crystal; symmetry; case; functional; d_NN(F), bulk, q = -1 [Å]; net charge on the fluorine atom from Löwdin population analysis, for the bulk defect with total charge -1 [e]
silicon carbide; P63mc; F_i at the 30° C-core Shockley partial in the basal plane, 4H polytype, Burgers vector 1/3⟨1-100⟩, line along ⟨11-20⟩, glide plane (0001), core structure: glide set, with its core atoms paired along the line, one defect per 12.3 Å of line; r2SCAN meta-GGA; 1.86; -0.44